Calculated properties

intermetallic Ti5MoCo4 in P4/mmm, neutral V_Ti center (site 2 of 3), 40-atom host supercell, chemical potentials taken from the elemental phases by HSE06 hybrid DFT (remark: doubtful: it includes the strain energy of another functional's geometry) → formation energy 2.31 eV
potassium silver titanium sulfide (K2Ag2TiS4) in C222, neutral Ag_Ti center, 36-atom host supercell, chemical potentials taken from the elemental phases by HSE06 hybrid DFT (remark: doubtful: it includes the strain energy of another functional's geometry) → formation energy 7.63 eV
barium rhodium boride (Ba3Rh7B2) in C2/m, neutral V_B center, 36-atom host supercell, chemical potentials taken from the elemental phases by MACE-MPA-0 (machine-learned potential) → formation energy 2.56 eV
yttrium nickel arsenide (YNi4As2) in P4_2/mnm, neutral V_As center, 28-atom host supercell, chemical potentials taken from the elemental phases by SevenNet-l3i5 (machine-learned potential) → formation energy 2.25 eV
ZrHfS2Te2, neutral V_Te center in a sheet, 36-atom host supercell, chemical potentials taken from the elemental phases by HSE06 hybrid DFT (remark: doubtful: it includes the strain energy of another functional's geometry) → formation energy 2.19 eV
intermetallic Ti3Fe8Al in P3m1, neutral Al_Fe center (site 2 of 4), 36-atom host supercell, chemical potentials taken from the elemental phases by rMS-RPBEl (remark: doubtful: it includes the strain energy of another functional's geometry) → formation energy -0.27 eV
InAl6Sb7 in R3m, neutral Al vacancy (site 6 of 6), 42-atom cell, from the pure elements by r2SCAN+D3(BJ)-ATM (remark: doubtful: it includes the strain energy of another functional's geometry) → formation energy 3.08 eV
yttrium scandium nitride (YSc7N8) in Fm-3m, neutral V_N center (next to 6 Sc), 32-atom host supercell, chemical potentials taken from the elemental phases by DFT (PBEsol) (remark: doubtful) → formation energy 3.35 eV
BaPd2Bi3 in R-3m, neutral N interstitial, 24-atom cell, from the pure elements by r2SCAN meta-GGA → formation energy 3.39 eV
intermetallic HfCrAl6 in P4/mmm, neutral V_Cr center, 32-atom host supercell, chemical potentials taken from the elemental phases by r2SCAN meta-GGA → formation energy 1.60 eV
TeBr4 (tellurium tetrabromide) in P-1, neutral V_Te center, 30-atom supercell, Br-rich conditions by r2SCAN+D3(BJ) (remark: doubtful: it includes the strain energy of another functional's geometry) → formation energy -0.32 eV
potassium cadmium bromide (K4CdBr6) in R-3c, neutral V_Cd center, 44-atom host supercell, chemical potentials taken from the elemental phases by r2SCAN+D3(BJ)-ATM (remark: doubtful: it includes the strain energy of another functional's geometry) → formation energy 5.36 eV
tantalum sulfide (Ta3S2) in I4/mmm, neutral O_i center, 25-atom host supercell, chemical potentials taken from the elemental phases by DFT-LDA (remark: doubtful: it includes the strain energy of another functional's geometry) → formation energy -2.56 eV
Sr2PdIn2Sn4 in I4/mmm, neutral In-on-Sn antisite, 36-atom cell, from the pure elements by DFT-LDA (remark: doubtful: it includes the strain energy of another functional's geometry) → formation energy -0.01 eV
Pd14ZnAs in Amm2, neutral Pd vacancy (site 6 of 7), 32-atom cell, from the pure elements by optB88-vdW (remark: doubtful: it includes the strain energy of another functional's geometry) → formation energy 0.66 eV
titanium selenide (Ti3Se5) in P-1, neutral V_Se center (site 4 of 5), 32-atom supercell, Ti-rich conditions by r2SCAN+SOC (remark: doubtful: it includes the strain energy of another functional's geometry) → formation energy 1.34 eV
NaAg3S2 in Fd-3m, neutral S vacancy, 24-atom cell, from the pure elements by AM05 (remark: doubtful: it includes the strain energy of another functional's geometry) → formation energy 1.72 eV
Ga4B3P7 in Cm, neutral V_P center (site 2 of 7), 42-atom host supercell, chemical potentials taken from the elemental phases by r2SCAN+D3(BJ) → formation energy 3.34 eV
intermetallic Sc3Co2In4 in P-6, neutral Co_Sc center, 27-atom host supercell, chemical potentials taken from the elemental phases by r2SCAN+rVV10 (remark: doubtful: it includes the strain energy of another functional's geometry) → formation energy 2.50 eV
indium gallium aluminum antimonide (In2GaAl3Sb6) in P1, neutral V_In center, 36-atom host supercell, chemical potentials taken from the elemental phases by PET-OMAD-S (machine-learned potential) → formation energy 2.22 eV
GaZr4PN2 in P-6m2, neutral V_P center, 32-atom host supercell, chemical potentials taken from the elemental phases by DFT (PBEsol) → formation energy 3.18 eV
Zn4Cd2S5Se in Cm, neutral Se_i center, 36-atom host supercell, chemical potentials taken from the elemental phases by MACE-MPA-0 (machine-learned potential) → formation energy 1.70 eV
ZrBa2GeO6 in Fm-3m, neutral V_Zr center, 40-atom host supercell, chemical potentials taken from the elemental phases by r2SCAN meta-GGA → formation energy 15.91 eV
barium magnesium fluoride (Ba2MgF6) in P-3m1, neutral O_i center, 27-atom host supercell, chemical potentials taken from the elemental phases by optB86b-vdW (remark: doubtful: it includes the strain energy of another functional's geometry) → formation energy 3.09 eV